{"compound": "orthorhombic NbMoO5", "space_group": "Amm2, No. 38", "system": "at 2 GPa", "method": "HSEsol", "calculated bandgap [eV]": 0.0}
{"compound": "Ta2Nb2CN3", "space_group": "P-6m2", "method": "PW91", "calculated bandgap [eV]": 0.0}
{"compound": "galena (PbS)", "space_group": "Fm-3m", "system": "+1.5% uniaxial strain along [001]", "measured": "unstrained PbS (NaCl type, Fm-3m): band gap = 0.42 eV", "method": "PBE", "calculated bandgap [eV]": 0.3}
{"compound": "tetragonal Li4SrSe2I2", "space_group": "P4/mmm, No. 123", "method": "GW (G0W0 from PBE)", "calculated bandgap [eV]": 3.9}
{"compound": "trigonal ordered In0.5Ga0.5Se", "space_group": "P3m1, No. 156", "method": "optB88-vdW", "calculated bandgap [eV]": 0.5}
{"compound": "In4GaAlAs6", "space_group": "P3m1", "system": "+2.4% biaxial strain in the (0001) plane", "method": "LDA", "remark": "doubtful: the gap is so narrow that the bands may be crossed or inverted", "calculated bandgap [eV]": 0.1}
{"compound": "monoclinic TiBr4", "space_group": "C2/c, No. 15", "system": "+2.4% biaxial strain in the (001) plane", "method": "LDA", "calculated bandgap [eV]": 1.7}
{"compound": "orthorhombic SiO2", "space_group": "C2221, No. 20", "system": "+3% uniaxial strain along [001]", "measured": "unstrained SiO2 (quartz, P3121): band gap = 9.0 eV (approximate)", "method": "GW (G0W0 from PBE)", "calculated bandgap [eV]": 8.7}